First-principles data

At the DFT-HSE06 level, SrCa<sub>2</sub>C<sub>3</sub>O (space group Pnma, no. 62) shows a computed band gap of 1.61 eV.